Relaxed structures from a DFT study of the reaction O-AlMeCl* + O3 → O-AlCl(OOOMe)* (oxidant's insertion; following O-H* + AlMe2Cl → O-AlMeCl* + CH4; the grafted Al is bonded to one O and one OH of the surface) on α-cristobalite SiO2(101) with 4.9 single silanols per nm²

They can include metastable forms and reference structures, such as a clean host or a free molecule. Learned potentials proposed many of the starting structures, and made any amorphous part.

A slab (AlCClH18O67Si32), relaxed in r2SCAN+rVV10 with the first 40 atoms held:
120
Lattice="12.8567 0 0 -2.0524 12.6918 0 0 0 25" pbc="T T F"
H 7.08 2.814 6
H 3.353 5.987 6
H -0.375 9.16 6
H 8.755 12.333 6
H 1.73 0.184 6.474
H 10.859 3.357 6.474
H 7.132 6.53 6.474
H 3.405 9.703 6.474
O 5.86 1.102 7.332
O 2.133 4.275 7.332
O 11.262 7.448 7.332
O 7.535 10.621 7.332
Si 6.589 2.542 7.355
Si 2.862 5.715 7.355
Si -0.866 8.888 7.355
Si 8.264 12.061 7.355
Si 2.254 0.294 7.843
O 9.266 0.518 7.774
Si 11.383 3.467 7.843
O 5.539 3.691 7.774
Si 7.656 6.64 7.843
O 1.812 6.864 7.774
Si 3.929 9.813 7.843
O 10.942 10.037 7.774
O 0 2.816 7.898
O 9.129 5.989 7.898
O 5.402 9.162 7.898
O 1.675 12.335 7.898
Si 5.232 0.017 8.345
O 2.383 1.84 8.29
Si 1.505 3.19 8.345
O 11.512 5.013 8.29
Si 10.634 6.363 8.345
O 7.785 8.186 8.29
Si 6.907 9.536 8.345
O 4.058 11.358 8.29
O 7.806 2.577 8.414
O 4.078 5.75 8.414
O 0.351 8.923 8.414
O 9.48 12.096 8.414
Si 9.101 1.717 8.85
Si 5.378 4.894 8.849
Si 10.774 11.24 8.849
O 10.407 2.67 8.864
O 6.682 5.846 8.867
Si 1.648 8.069 8.862
O 2.959 9.012 8.862
O -0.772 12.188 8.865
O 5.315 0.656 9.822
O 10.65 6.984 9.835
O 6.943 10.153 9.833
O 1.566 3.78 9.851
O 8.867 1.129 10.333
O 10.522 10.693 10.344
O 5.173 4.327 10.35
O 1.435 7.552 10.381
O 1.908 11.516 11.106
Si 4.67 0.268 11.24
O 0.071 2.083 11.196
Si 0.895 3.469 11.282
O 9.268 5.28 11.274
Si 10.035 6.708 11.302
O 5.559 8.442 11.276
Si 6.336 9.866 11.294
O 3.566 1.412 11.587
O -0.072 4.694 11.663
O 9.017 7.894 11.692
O 5.298 11.047 11.66
Si 9.397 1.293 11.852
Si 5.692 4.484 11.874
Si 1.934 7.702 11.919
O -0.288 10.221 11.906
Si 11.087 10.846 11.851
O 10.861 0.633 11.988
O 7.163 3.867 12.058
O 3.419 7.087 12.053
Si 12.375 1.061 12.339
O 9.543 2.85 12.254
Si 1.218 10.643 12.303
O -1.65 12.396 12.317
O 5.791 0.33 12.401
O 2.056 3.363 12.43
Si 8.706 4.227 12.375
O 5.738 6.016 12.363
O 11.228 6.693 12.391
Si 4.957 7.432 12.397
O 2.019 9.238 12.431
O 7.507 9.888 12.4
Si 3.435 2.583 12.666
O 8.372 0.521 12.833
O 4.667 3.603 12.791
Si -0.322 5.833 12.789
Si 8.832 9.053 12.819
O 10.114 10.034 12.845
Si 5.075 12.182 12.789
O 0.939 6.842 12.864
O 1.284 11.561 13.606
O 12.501 1.826 13.763
O 8.801 4.85 13.866
O 5.196 8.049 13.88
H 4.985 8.977 14.045
O 3.416 1.768 14.152
O -0.626 5.112 14.212
H 9.672 5.071 14.216
O 4.875 11.4 14.194
H -0.464 4.16 14.253
O 8.683 8.444 14.308
H 0.229 1.406 14.43
H 7.87 7.968 14.5
H 3.936 2.212 14.837
H 4.315 11.797 14.874
Al 0.969 12.647 14.876
O 1.455 0.669 15.401
O -0.192 11.225 15.867
O -1.206 12.274 16.092
Cl 4.652 0.066 16.286
H 0.844 9.853 16.883
C 0.073 10.587 17.119
H -0.831 10.083 17.456
H 0.438 11.308 17.848

A slab (AlCClH18O67Si32), relaxed in r2SCAN+rVV10 with the first 40 atoms held:
120
Lattice="12.8567 0 0 -2.0524 12.6918 0 0 0 25" pbc="T T F"
H 7.08 2.814 6
H 3.353 5.987 6
H -0.375 9.16 6
H 8.755 12.333 6
H 1.73 0.184 6.474
H 10.859 3.357 6.474
H 7.132 6.53 6.474
H 3.405 9.703 6.474
O 5.86 1.102 7.332
O 2.133 4.275 7.332
O 11.262 7.448 7.332
O 7.535 10.621 7.332
Si 6.589 2.542 7.355
Si 2.862 5.715 7.355
Si -0.866 8.888 7.355
Si 8.264 12.061 7.355
Si 2.254 0.294 7.843
O 9.266 0.518 7.774
Si 11.383 3.467 7.843
O 5.539 3.691 7.774
Si 7.656 6.64 7.843
O 1.812 6.864 7.774
Si 3.929 9.813 7.843
O 10.942 10.037 7.774
O 0 2.816 7.898
O 9.129 5.989 7.898
O 5.402 9.162 7.898
O 1.675 12.335 7.898
Si 5.232 0.017 8.345
O 2.383 1.84 8.29
Si 1.505 3.19 8.345
O 11.512 5.013 8.29
Si 10.634 6.363 8.345
O 7.785 8.186 8.29
Si 6.907 9.536 8.345
O 4.058 11.358 8.29
O 7.806 2.577 8.414
O 4.078 5.75 8.414
O 0.351 8.923 8.414
O 9.48 12.096 8.414
Si 9.102 1.717 8.851
O 10.408 2.67 8.865
Si 5.376 4.892 8.855
O 6.682 5.841 8.868
Si 1.649 8.07 8.863
O 2.959 9.014 8.861
Si 10.777 11.239 8.852
O -0.775 12.195 8.864
O 5.29 0.661 9.819
O 1.548 3.815 9.833
O 10.64 6.974 9.84
O 6.961 10.151 9.828
O 8.878 1.136 10.337
O 5.158 4.332 10.361
O 1.438 7.57 10.387
O 10.564 10.685 10.351
Si 4.657 0.299 11.248
O 0.051 2.163 11.226
O 1.839 11.574 11.157
Si 0.866 3.557 11.264
O 9.235 5.322 11.328
Si 10.012 6.745 11.31
O 5.543 8.456 11.264
Si 6.317 9.884 11.276
O 3.588 1.472 11.612
O -0.108 4.777 11.628
O 5.285 11.084 11.583
O 9.009 7.955 11.664
Si 9.381 1.311 11.864
Si 5.664 4.493 11.892
Si 1.933 7.739 11.927
Si 11.083 10.871 11.873
O 10.858 0.675 12.025
O -0.297 10.256 12.03
O 7.133 3.868 12.077
O 3.41 7.111 12.074
Si 12.378 1.101 12.331
O 9.513 2.871 12.262
O -1.655 12.44 12.282
O 5.79 0.33 12.387
O 2.046 3.494 12.388
Si 8.671 4.245 12.403
O 5.721 6.03 12.365
O 11.198 6.75 12.409
Si 4.953 7.454 12.401
O 2.032 9.276 12.43
O 7.469 9.921 12.402
Si 1.223 10.679 12.378
Si 3.381 2.649 12.665
O 8.366 0.516 12.832
O 4.642 3.621 12.83
Si -0.342 5.895 12.785
Si 8.8 9.093 12.811
O 10.069 10.092 12.849
Si 5.07 12.172 12.763
O 0.919 6.898 12.866
O 1.359 11.563 13.709
O -0.275 1.864 13.764
O 8.735 4.83 13.911
O 5.217 8.087 13.871
H 4.997 9.015 14.033
O 3.024 1.839 14.126
O 4.883 11.301 14.113
H -0.517 4.187 14.213
O -0.613 5.146 14.2
H 9.566 5.183 14.245
O 8.641 8.451 14.282
H -0.125 1.288 14.53
H 7.773 8.1 14.506
H 2.248 2.236 14.554
Al 3.159 0.071 14.885
H 4.414 11.724 14.853
O 5.95 1.361 15.046
H 6.408 3.3 15.154
Cl 1.252 0.058 15.856
O 5.659 0.242 15.918
C 6.167 2.507 15.863
O 4.267 0.255 16.234
H 5.261 2.757 16.417
H 7.006 2.342 16.54

A slab (AlCClH18O67Si32), relaxed in r2SCAN+rVV10 with the first 40 atoms held:
120
Lattice="12.8567 0 0 -2.0524 12.6918 0 0 0 25" pbc="T T F"
H 7.08 2.814 6
H 3.353 5.987 6
H -0.375 9.16 6
H 8.755 12.333 6
H 1.73 0.184 6.474
H 10.859 3.357 6.474
H 7.132 6.53 6.474
H 3.405 9.703 6.474
O 5.86 1.102 7.332
O 2.133 4.275 7.332
O 11.262 7.448 7.332
O 7.535 10.621 7.332
Si 6.589 2.542 7.355
Si 2.862 5.715 7.355
Si -0.866 8.888 7.355
Si 8.264 12.061 7.355
Si 2.254 0.294 7.843
O 9.266 0.518 7.774
Si 11.383 3.467 7.843
O 5.539 3.691 7.774
Si 7.656 6.64 7.843
O 1.812 6.864 7.774
Si 3.929 9.813 7.843
O 10.942 10.037 7.774
O 0 2.816 7.898
O 9.129 5.989 7.898
O 5.402 9.162 7.898
O 1.675 12.335 7.898
Si 5.232 0.017 8.345
O 2.383 1.84 8.29
Si 1.505 3.19 8.345
O 11.512 5.013 8.29
Si 10.634 6.363 8.345
O 7.785 8.186 8.29
Si 6.907 9.536 8.345
O 4.058 11.358 8.29
O 7.806 2.577 8.414
O 4.078 5.75 8.414
O 0.351 8.923 8.414
O 9.48 12.096 8.414
Si 9.102 1.718 8.855
O 10.407 2.669 8.867
Si 5.379 4.895 8.855
O 6.681 5.85 8.862
Si 1.65 8.064 8.851
O 2.953 9.02 8.863
Si 10.782 11.238 8.858
O -0.776 12.197 8.862
O 5.219 0.663 9.827
O 1.513 3.818 9.828
O 10.649 6.999 9.827
O 6.971 10.193 9.811
O 1.456 7.472 10.34
O 8.87 1.147 10.353
O 5.202 4.356 10.366
O 10.619 10.67 10.365
O 5.472 8.511 11.158
Si 6.269 9.917 11.223
Si 4.529 0.45 11.271
O 0.03 2.196 11.278
Si 0.841 3.601 11.275
O 9.231 5.319 11.263
Si 9.989 6.752 11.273
O 1.668 11.743 11.254
O 5.227 11.117 11.522
O 3.579 1.691 11.648
O -0.166 4.829 11.584
O 8.956 7.954 11.599
Si 9.362 1.326 11.887
Si 5.665 4.578 11.905
Si 1.924 7.721 11.87
Si 11.065 10.881 11.912
O 10.834 0.714 12.079
O 3.405 7.125 12.123
O 7.131 3.964 12.162
O 2.044 9.292 12.193
O -0.327 10.29 12.225
O 9.46 2.88 12.303
O 5.79 6.148 12.291
Si 4.946 7.517 12.335
O -1.703 12.448 12.296
O 5.732 0.419 12.371
Si 12.365 1.132 12.39
O 1.998 3.642 12.396
Si 8.686 4.295 12.406
O 11.147 6.803 12.401
O 7.395 9.941 12.381
Si 1.235 10.68 12.418
Si -0.384 5.939 12.746
Si 8.725 9.082 12.741
Si 4.987 12.236 12.651
O 8.325 0.49 12.836
Si 3.332 2.818 12.801
O 4.601 3.824 12.847
O 0.884 6.94 12.832
O 9.987 10.087 12.831
O 5.178 8.321 13.75
O 1.63 11.304 13.831
O 12.522 1.811 13.855
O 8.933 4.98 13.863
H 4.929 10.414 14.022
O 4.582 11.33 14.022
O 3.002 2.185 14.239
H 9.838 4.93 14.201
O -0.729 5.211 14.159
H 6.05 8.196 14.153
O 8.353 8.369 14.157
H 0.343 1.437 14.437
H -0.282 4.381 14.361
H 8.752 7.514 14.35
H 3.674 1.697 14.745
Al 2.895 11.342 15.022
O -1.017 11.669 15.256
O 1.458 0.155 15.505
H 3.06 8.864 15.607
O -0.347 10.714 15.727
Cl 5.123 0.606 15.898
C 3.079 9.8 16.172
H 4.005 9.812 16.754
H 2.255 9.759 16.889

A slab (AlCClH18O67Si32), relaxed in r2SCAN+rVV10 with the first 40 atoms held:
120
Lattice="12.8567 0 0 -2.0524 12.6918 0 0 0 25" pbc="T T F"
H 7.08 2.814 6
H 3.353 5.987 6
H -0.375 9.16 6
H 8.755 12.333 6
H 1.73 0.184 6.474
H 10.859 3.357 6.474
H 7.132 6.53 6.474
H 3.405 9.703 6.474
O 5.86 1.102 7.332
O 2.133 4.275 7.332
O 11.262 7.448 7.332
O 7.535 10.621 7.332
Si 6.589 2.542 7.355
Si 2.862 5.715 7.355
Si -0.866 8.888 7.355
Si 8.264 12.061 7.355
Si 2.254 0.294 7.843
O 9.266 0.518 7.774
Si 11.383 3.467 7.843
O 5.539 3.691 7.774
Si 7.656 6.64 7.843
O 1.812 6.864 7.774
Si 3.929 9.813 7.843
O 10.942 10.037 7.774
O 0 2.816 7.898
O 9.129 5.989 7.898
O 5.402 9.162 7.898
O 1.675 12.335 7.898
Si 5.232 0.017 8.345
O 2.383 1.84 8.29
Si 1.505 3.19 8.345
O 11.512 5.013 8.29
Si 10.634 6.363 8.345
O 7.785 8.186 8.29
Si 6.907 9.536 8.345
O 4.058 11.358 8.29
O 7.806 2.577 8.414
O 4.078 5.75 8.414
O 0.351 8.923 8.414
O 9.48 12.096 8.414
Si 1.644 8.061 8.844
Si 9.108 1.722 8.852
O 10.409 2.675 8.865
Si 5.377 4.893 8.857
O 6.68 5.848 8.863
O 2.951 9.014 8.866
Si 10.786 11.237 8.855
O -0.775 12.2 8.861
O 5.232 0.669 9.823
O 1.533 3.85 9.811
O 10.662 7.013 9.817
O 6.916 10.137 9.848
O 1.383 7.445 10.31
O 8.934 1.158 10.362
O 5.191 4.335 10.362
O 10.643 10.661 10.357
O 0.103 2.166 11.215
Si 0.864 3.595 11.249
O 9.198 5.358 11.223
O 1.771 11.674 11.246
Si 4.562 0.417 11.267
Si 9.993 6.77 11.258
O 5.459 8.513 11.333
Si 6.294 9.894 11.317
O -0.179 4.78 11.585
O 8.983 7.983 11.593
O 3.556 1.611 11.658
O 5.295 11.133 11.659
Si 1.91 7.63 11.824
Si 9.442 1.394 11.884
Si 5.666 4.538 11.901
Si -1.729 10.881 11.892
O 3.375 6.972 11.968
O 10.904 0.776 12.141
O 7.143 3.927 12.125
O 2.089 9.193 12.176
O -0.263 10.268 12.176
O -1.624 12.452 12.248
O 9.531 2.955 12.266
O 5.772 6.096 12.312
O 5.767 0.448 12.365
Si 12.461 1.137 12.371
O 2.027 3.634 12.367
Si 8.682 4.328 12.369
O 11.151 6.775 12.384
Si 4.864 7.43 12.394
O 7.458 9.92 12.437
Si 1.307 10.597 12.384
Si -0.399 5.895 12.743
Si 5.06 12.337 12.691
O 8.387 0.602 12.843
Si 3.33 2.771 12.78
O 4.631 3.729 12.844
O 0.883 6.879 12.824
Si 8.815 9.087 12.773
O 10.05 10.126 12.827
O -0.162 1.833 13.824
O 8.882 5.029 13.826
O 1.733 11.186 13.807
O 4.964 8.026 13.89
H 0.742 1.794 14.17
O 2.912 2.147 14.212
H 9.785 5.038 14.172
O -0.754 5.168 14.153
H 8.536 7.411 14.217
O 8.696 8.361 14.215
O 4.676 11.674 14.184
H -0.39 4.289 14.309
H 4.265 8.507 14.356
H 5.338 11.121 14.684
H 3.515 1.611 14.752
Al 2.979 11.361 14.959
O 3.419 9.79 15.671
H 7.267 8.997 15.979
O 5.702 10.242 16.056
Cl 4.663 0.345 16.205
H 5.71 8.169 16.202
C 6.311 9.025 16.5
O 4.379 10.331 16.628
H 6.449 9.069 17.579

A slab (AlCClH18O67Si32), relaxed in r2SCAN+rVV10 with the first 40 atoms held:
120
Lattice="12.8567 0 0 -2.0524 12.6918 0 0 0 25" pbc="T T F"
H 7.08 2.814 6
H 3.353 5.987 6
H -0.375 9.16 6
H 8.755 12.333 6
H 1.73 0.184 6.474
H 10.859 3.357 6.474
H 7.132 6.53 6.474
H 3.405 9.703 6.474
O 5.86 1.102 7.332
O 2.133 4.275 7.332
O 11.262 7.448 7.332
O 7.535 10.621 7.332
Si 6.589 2.542 7.355
Si 2.862 5.715 7.355
Si -0.866 8.888 7.355
Si 8.264 12.061 7.355
Si 2.254 0.294 7.843
O 9.266 0.518 7.774
Si 11.383 3.467 7.843
O 5.539 3.691 7.774
Si 7.656 6.64 7.843
O 1.812 6.864 7.774
Si 3.929 9.813 7.843
O 10.942 10.037 7.774
O 0 2.816 7.898
O 9.129 5.989 7.898
O 5.402 9.162 7.898
O 1.675 12.335 7.898
Si 5.232 0.017 8.345
O 2.383 1.84 8.29
Si 1.505 3.19 8.345
O 11.512 5.013 8.29
Si 10.634 6.363 8.345
O 7.785 8.186 8.29
Si 6.907 9.536 8.345
O 4.058 11.358 8.29
O 7.806 2.577 8.414
O 4.078 5.75 8.414
O 0.351 8.923 8.414
O 9.48 12.096 8.414
Si 9.101 1.717 8.849
Si 5.378 4.895 8.848
Si 10.775 11.239 8.85
O 10.407 2.67 8.864
O 6.682 5.846 8.867
Si 1.648 8.069 8.862
O 2.959 9.012 8.862
O -0.772 12.189 8.865
O 5.311 0.652 9.824
O 10.649 6.985 9.835
O 6.944 10.154 9.832
O 1.567 3.782 9.85
O 8.864 1.13 10.332
O 10.529 10.687 10.344
O 5.176 4.33 10.351
O 1.431 7.551 10.38
O 1.895 11.525 11.124
Si 4.665 0.272 11.244
O 0.062 2.093 11.192
Si 0.89 3.476 11.281
O 9.263 5.288 11.276
Si 10.032 6.715 11.301
O 5.548 8.45 11.273
Si 6.33 9.871 11.291
O 3.568 1.424 11.59
O -0.075 4.702 11.658
O 9.015 7.904 11.688
O 5.294 11.057 11.651
Si 9.395 1.298 11.85
Si 5.693 4.493 11.874
Si 1.932 7.7 11.917
O -0.291 10.221 11.927
Si 11.086 10.848 11.854
O 10.857 0.636 11.988
O 3.416 7.081 12.048
O 7.162 3.872 12.067
O 9.542 2.855 12.249
Si 12.372 1.064 12.332
Si 1.217 10.639 12.32
O -1.651 12.403 12.301
O 5.786 0.334 12.407
O 2.047 3.367 12.433
Si 8.707 4.233 12.378
O 5.742 6.027 12.359
O 11.223 6.701 12.392
Si 4.951 7.437 12.393
O 2.023 9.236 12.428
O 7.497 9.892 12.401
Si 3.432 2.597 12.666
O 8.367 0.53 12.832
O 4.662 3.618 12.791
Si -0.327 5.839 12.787
Si 8.825 9.06 12.817
O 10.102 10.046 12.845
Si 5.075 12.187 12.785
O 0.937 6.844 12.863
O 1.29 11.54 13.636
O 12.501 1.824 13.76
O 8.808 4.851 13.87
O 5.185 8.057 13.876
H 4.971 8.984 14.038
O 3.43 1.796 14.164
H -0.467 4.161 14.247
O -0.634 5.112 14.207
H 9.68 5.08 14.212
O 4.882 11.395 14.187
O 8.675 8.449 14.304
H 0.223 1.387 14.419
H 7.86 7.977 14.497
H 4.047 2.201 14.792
H 4.35 11.807 14.88
Al 1.036 12.671 14.874
O 1.448 0.542 15.327
O -1.182 11.978 15.729
O 0.004 11.209 16.078
Cl 4.751 0.177 16.243
C 0.098 11.178 17.51
H 1.023 10.638 17.708
H -0.758 10.634 17.904
H 0.155 12.189 17.91

A slab (AlCClH18O67Si32), relaxed in r2SCAN+rVV10 with the first 40 atoms held:
120
Lattice="12.8567 0 0 -2.0524 12.6918 0 0 0 25" pbc="T T F"
H 7.08 2.814 6
H 3.353 5.987 6
H -0.375 9.16 6
H 8.755 12.333 6
H 1.73 0.184 6.474
H 10.859 3.357 6.474
H 7.132 6.53 6.474
H 3.405 9.703 6.474
O 5.86 1.102 7.332
O 2.133 4.275 7.332
O 11.262 7.448 7.332
O 7.535 10.621 7.332
Si 6.589 2.542 7.355
Si 2.862 5.715 7.355
Si -0.866 8.888 7.355
Si 8.264 12.061 7.355
Si 2.254 0.294 7.843
O 9.266 0.518 7.774
Si 11.383 3.467 7.843
O 5.539 3.691 7.774
Si 7.656 6.64 7.843
O 1.812 6.864 7.774
Si 3.929 9.813 7.843
O 10.942 10.037 7.774
O 0 2.816 7.898
O 9.129 5.989 7.898
O 5.402 9.162 7.898
O 1.675 12.335 7.898
Si 5.232 0.017 8.345
O 2.383 1.84 8.29
Si 1.505 3.19 8.345
O 11.512 5.013 8.29
Si 10.634 6.363 8.345
O 7.785 8.186 8.29
Si 6.907 9.536 8.345
O 4.058 11.358 8.29
O 7.806 2.577 8.414
O 4.078 5.75 8.414
O 0.351 8.923 8.414
O 9.48 12.096 8.414
Si 9.108 1.721 8.849
Si 5.378 4.89 8.849
O 10.408 2.678 8.863
O 6.678 5.849 8.863
Si 1.652 8.064 8.856
O 2.952 9.023 8.863
Si 10.776 11.237 8.85
O -0.775 12.19 8.865
O 5.238 0.653 9.831
O 1.53 3.836 9.821
O 10.672 7.017 9.817
O 6.895 10.182 9.827
O 8.942 1.146 10.349
O 5.201 4.276 10.333
O 10.541 10.664 10.341
O 1.485 7.476 10.352
O 9.198 5.368 11.215
Si 4.592 0.427 11.291
O 0.118 2.155 11.252
Si 0.874 3.588 11.268
Si 9.997 6.775 11.255
O 5.464 8.55 11.297
Si 6.262 9.956 11.294
O 1.755 11.705 11.287
O 3.585 1.641 11.647
O -0.159 4.783 11.605
O 8.984 7.983 11.589
O 5.262 11.166 11.677
Si 9.443 1.391 11.869
Si 5.698 4.518 11.855
Si 1.954 7.691 11.891
Si 11.071 10.847 11.86
O -0.32 10.201 12.004
O 10.9 0.757 12.134
O 7.169 3.905 12.116
O 9.578 2.961 12.216
O 5.82 6.092 12.161
O 3.423 7.08 12.166
O 2.059 9.259 12.253
O -1.643 12.408 12.251
O 5.774 0.465 12.398
Si 12.455 1.105 12.38
O 2.038 3.632 12.389
Si 8.709 4.314 12.35
O 11.153 6.779 12.387
Si 4.976 7.449 12.388
O 7.455 9.978 12.384
Si 1.198 10.622 12.362
Si -0.382 5.917 12.744
Si 8.758 9.097 12.744
O 8.371 0.661 12.832
Si 3.365 2.79 12.771
O 4.652 3.768 12.834
O 0.894 6.904 12.83
O 10.043 10.074 12.845
Si 5.064 12.336 12.771
O 8.93 4.989 13.819
O 1.335 11.251 13.829
O -0.173 1.768 13.851
O 5.24 8.002 13.891
H 6.171 8.125 14.127
H 0.733 1.737 14.188
O 3 2.16 14.222
H 9.837 4.953 14.154
O -0.744 5.209 14.167
O 8.388 8.364 14.153
O 4.869 11.643 14.237
H 8.767 7.492 14.311
H -0.316 4.371 14.369
H 3.647 1.631 14.704
H 4.823 12.267 14.97
O 3.099 9.523 15.403
Al 1.984 11.084 15.372
O 1.812 8.915 15.951
H 4.999 9.843 15.953
Cl 4.771 0.175 16.261
H 4.336 8.258 16.441
C 4.141 9.324 16.377
O 1.196 10.038 16.578
H 3.84 9.753 17.333

A slab (AlCClH18O67Si32), relaxed in r2SCAN+rVV10 with the first 40 atoms held:
120
Lattice="12.8567 0 0 -2.0524 12.6918 0 0 0 25" pbc="T T F"
H 7.08 2.814 6
H 3.353 5.987 6
H -0.375 9.16 6
H 8.755 12.333 6
H 1.73 0.184 6.474
H 10.859 3.357 6.474
H 7.132 6.53 6.474
H 3.405 9.703 6.474
O 5.86 1.102 7.332
O 2.133 4.275 7.332
O 11.262 7.448 7.332
O 7.535 10.621 7.332
Si 6.589 2.542 7.355
Si 2.862 5.715 7.355
Si -0.866 8.888 7.355
Si 8.264 12.061 7.355
Si 2.254 0.294 7.843
O 9.266 0.518 7.774
Si 11.383 3.467 7.843
O 5.539 3.691 7.774
Si 7.656 6.64 7.843
O 1.812 6.864 7.774
Si 3.929 9.813 7.843
O 10.942 10.037 7.774
O 0 2.816 7.898
O 9.129 5.989 7.898
O 5.402 9.162 7.898
O 1.675 12.335 7.898
Si 5.232 0.017 8.345
O 2.383 1.84 8.29
Si 1.505 3.19 8.345
O 11.512 5.013 8.29
Si 10.634 6.363 8.345
O 7.785 8.186 8.29
Si 6.907 9.536 8.345
O 4.058 11.358 8.29
O 7.806 2.577 8.414
O 4.078 5.75 8.414
O 0.351 8.923 8.414
O 9.48 12.096 8.414
Si 9.1 1.717 8.847
Si 5.378 4.895 8.848
O 10.407 2.669 8.865
O 6.681 5.846 8.867
Si 1.648 8.069 8.864
O 2.959 9.013 8.862
Si 10.777 11.24 8.851
O -0.773 12.191 8.864
O 5.308 0.641 9.828
O 1.563 3.789 9.847
O 10.64 6.983 9.836
O 6.945 10.154 9.83
O 8.855 1.129 10.326
O 5.176 4.325 10.349
O 1.437 7.566 10.388
O 10.549 10.692 10.35
Si 4.651 0.295 11.25
O 0.027 2.131 11.187
O 1.861 11.555 11.176
Si 0.874 3.504 11.275
O 9.235 5.319 11.305
Si 10.016 6.74 11.305
O 5.525 8.47 11.28
Si 6.311 9.889 11.283
O 3.565 1.464 11.561
O -0.081 4.74 11.642
O 5.277 11.087 11.61
O 9.013 7.947 11.673
Si 9.381 1.31 11.843
Si 5.681 4.495 11.875
Si 1.926 7.72 11.931
Si 11.077 10.874 11.87
O 10.84 0.637 11.981
O -0.304 10.248 11.998
O 7.147 3.872 12.082
O 3.408 7.098 12.077
O 9.535 2.869 12.229
Si 12.35 1.09 12.314
O 5.738 6.034 12.343
O -1.66 12.438 12.294
O 5.773 0.352 12.414
O 2.021 3.379 12.434
Si 8.691 4.24 12.389
O 11.21 6.729 12.394
Si 4.95 7.444 12.4
O 2.016 9.255 12.445
O 7.469 9.917 12.402
Si 1.21 10.659 12.379
Si 3.408 2.612 12.666
O 8.352 0.549 12.828
O 4.635 3.638 12.791
Si -0.341 5.864 12.784
Si 8.803 9.091 12.812
Si 5.066 12.199 12.762
O 0.922 6.867 12.87
O 10.069 10.091 12.851
O 12.481 1.881 13.73
O 1.306 11.533 13.718
O 8.798 4.823 13.896
O 5.214 8.045 13.886
O 3.407 1.799 14.146
H 4.984 8.966 14.064
O 4.899 11.366 14.145
H -0.459 4.18 14.238
O -0.658 5.123 14.194
H 9.667 5.081 14.225
O 8.644 8.46 14.29
H -0.062 1.364 14.489
H 7.798 8.048 14.49
H 4.224 2.081 14.698
Al 3.056 0.082 14.841
H 4.497 11.833 14.885
O 5.534 2.019 15.489
Cl 1.145 0.033 15.764
O 5.47 0.565 15.763
O 4.172 0.245 16.228
H 5.609 3.763 16.463
C 5.627 2.707 16.739
H 6.57 2.457 17.221
H 4.774 2.461 17.371

A slab (AlCClH18O67Si32), relaxed in r2SCAN+rVV10 with the first 40 atoms held:
120
Lattice="12.8567 0 0 -2.0524 12.6918 0 0 0 25" pbc="T T F"
H 7.08 2.814 6
H 3.353 5.987 6
H -0.375 9.16 6
H 8.755 12.333 6
H 1.73 0.184 6.474
H 10.859 3.357 6.474
H 7.132 6.53 6.474
H 3.405 9.703 6.474
O 5.86 1.102 7.332
O 2.133 4.275 7.332
O 11.262 7.448 7.332
O 7.535 10.621 7.332
Si 6.589 2.542 7.355
Si 2.862 5.715 7.355
Si -0.866 8.888 7.355
Si 8.264 12.061 7.355
Si 2.254 0.294 7.843
O 9.266 0.518 7.774
Si 11.383 3.467 7.843
O 5.539 3.691 7.774
Si 7.656 6.64 7.843
O 1.812 6.864 7.774
Si 3.929 9.813 7.843
O 10.942 10.037 7.774
O 0 2.816 7.898
O 9.129 5.989 7.898
O 5.402 9.162 7.898
O 1.675 12.335 7.898
Si 5.232 0.017 8.345
O 2.383 1.84 8.29
Si 1.505 3.19 8.345
O 11.512 5.013 8.29
Si 10.634 6.363 8.345
O 7.785 8.186 8.29
Si 6.907 9.536 8.345
O 4.058 11.358 8.29
O 7.806 2.577 8.414
O 4.078 5.75 8.414
O 0.351 8.923 8.414
O 9.48 12.096 8.414
Si 9.102 1.717 8.855
O 10.407 2.669 8.867
Si 5.379 4.895 8.855
O 6.681 5.85 8.862
Si 1.65 8.064 8.85
O 2.953 9.02 8.863
Si 10.783 11.238 8.856
O -0.777 12.198 8.862
O 5.219 0.665 9.826
O 1.51 3.82 9.827
O 10.645 6.999 9.828
O 6.97 10.195 9.811
O 1.459 7.471 10.339
O 8.873 1.143 10.352
O 5.201 4.353 10.365
O 10.622 10.663 10.36
O 5.477 8.512 11.161
Si 6.271 9.92 11.225
Si 4.53 0.454 11.271
O 0.027 2.205 11.284
Si 0.839 3.608 11.276
O 9.228 5.326 11.272
Si 9.988 6.758 11.277
O 1.671 11.746 11.255
O 5.227 11.119 11.526
O 3.579 1.693 11.647
O -0.163 4.839 11.585
O 8.959 7.962 11.609
Si 9.367 1.326 11.884
Si 5.667 4.574 11.903
Si 1.932 7.723 11.867
Si 11.073 10.883 11.904
O 10.838 0.711 12.08
O 3.411 7.124 12.121
O 7.133 3.957 12.159
O 2.054 9.295 12.185
O -0.321 10.287 12.221
O 9.467 2.881 12.294
O 5.795 6.144 12.286
Si 4.953 7.514 12.335
O -1.691 12.452 12.275
O 5.734 0.423 12.371
Si 12.369 1.13 12.389
O 2 3.649 12.394
Si 8.687 4.291 12.408
O 11.149 6.811 12.402
O 7.398 9.949 12.382
Si 1.241 10.679 12.416
Si -0.38 5.949 12.747
Si 8.73 9.096 12.745
Si 4.989 12.241 12.651
O 8.327 0.495 12.835
Si 3.33 2.82 12.8
O 4.602 3.823 12.847
O 0.89 6.949 12.832
O 9.994 10.1 12.829
O 5.185 8.31 13.753
O 1.632 11.295 13.834
O 12.526 1.785 13.863
O 8.93 4.962 13.87
H 4.941 10.43 14.036
O 4.585 11.342 14.027
O 2.992 2.189 14.238
H 9.833 4.91 14.211
O -0.724 5.23 14.165
H 6.058 8.187 14.156
O 8.364 8.403 14.171
H 0.375 1.428 14.422
H -0.242 4.429 14.396
H 8.793 7.57 14.395
H 3.663 1.699 14.744
Al 2.895 11.348 15.024
O -1.04 11.619 15.237
O 1.472 0.093 15.476
H 3.177 8.882 15.628
O -0.394 10.647 15.707
Cl 5.111 0.616 15.896
C 3.095 9.818 16.188
H 2.227 9.723 16.845
H 3.975 9.894 16.833
